Computed values

## low-density amorphous InGaZnO4 (5.53 g/cm³), O atom (neighbours Zn at 2.02 Å (which has 3 O), In at 2.14 Å (5 O), In at 2.26 Å (5 O), In at 2.30 Å (6 O); 2.39 Å from the defect) at an O vacancy holding one H (charge +1; as H on metal; the missing O was bonded to 1 In and 2 Zn; nearest metals Zn at 1.5 Å, Zn at 1.6 Å, In at 2.5 Å, Ga at 2.9 Å and Zn at 3.4 Å)
HSE06 on r2SCAN geometries results
remark: such values missed their lab check; a learned potential made the glass; the sign means little, as η is near 1
electric quadrupole coupling constant C_Q of the O-17 nucleus: 1.99 MHz
EFG tensor asymmetry: 0.96